Simulation summary

Y2MnCrO6 in P2_1/c, #14 / r²SCAN+U / shear modulus: 90.6 GPa / Young's modulus: 235 GPa / Poisson ratio: 0.30 / density: 5.68 g/cm³ / hydrostatic bulk modulus: 193 GPa / universal anisotropy index: 0.14
LaPd2As2 in P4/nmm / r2SCAN / shear modulus: 38.7 GPa / Young's modulus: 105 GPa / Poisson ratio: 0.35 / density: 8.45 g/cm³ / hydrostatic bulk modulus: 117 GPa / universal anisotropy index: 0.16
La2MgO4 in I4/mmm, #139 / r2SCAN / shear modulus: 86.6 GPa / Young's modulus: 218 GPa / Poisson ratio: 0.26 / density: 6.40 g/cm³ / hydrostatic bulk modulus: 148 GPa / universal anisotropy index: 0.09
α-AgSbS2 in C2/c / r2SCAN / shear modulus: 10.9 GPa / Young's modulus: 28.7 GPa / Poisson ratio: 0.31 / density: 5.02 g/cm³ / hydrostatic bulk modulus: 23.1 GPa / universal anisotropy index: 1.1 [experimental value: density 5.26 g/cm³ (miargyrite)]
ErNiIn in P-62m, #189 / r2SCAN / shear modulus: 32.9 GPa / Young's modulus: 88.8 GPa / Poisson ratio: 0.35 / density: 9.72 g/cm³ / hydrostatic bulk modulus: 97.6 GPa / universal anisotropy index: 1.5
SnBS3 in P2_1/c, #14 / r²SCAN+rVV10 / shear modulus: 13.5 GPa / Young's modulus: 33.9 GPa / Poisson ratio: 0.25 / density: 3.58 g/cm³ / hydrostatic bulk modulus: 20.9 GPa / universal anisotropy index: 3.4
La2ScAlO6 in P2_1/c, #14 / r2SCAN / shear modulus: 97.0 GPa / Young's modulus: 246 GPa / Poisson ratio: 0.27 / density: 6.12 g/cm³ / hydrostatic bulk modulus: 177 GPa / universal anisotropy index: 0.08
SrPdP in P6_3/mmc, #194 / r2SCAN / shear modulus: 36.5 GPa / Young's modulus: 95.2 GPa / Poisson ratio: 0.30 / density: 5.65 g/cm³ / hydrostatic bulk modulus: 77.4 GPa / universal anisotropy index: 0.29